- Mg3Ti2O7 (space group Cmc21), -1.2% biaxial strain in the (001) plane: GGA-PBEsol longest distance from Ti to its first shell of neighbours 2.046 Å, strain normal to the (001) plane 0.833 %
- Ti2ZnSn (space group #47): GGA-PBEsol longest distance from Ti to its first shell of neighbours 3.006 Å